DFT results

Within DD-RSH-CAM, a N-for-O substitution in Sr₂CaWO₆ (P2₁/c) (at (0.27, 0.73, 0.45) on a 4e lattice site) (remark: further charges may be stable) is found to have a (+2/+3) charge transition level above the VBM of 1.80 eV, a (+2/+3) charge transition level below the CBM of 4.20 eV, a (-1/+2) charge transition level above the VBM of 3.08 eV and a (-1/+2) charge transition level below the CBM of 2.92 eV.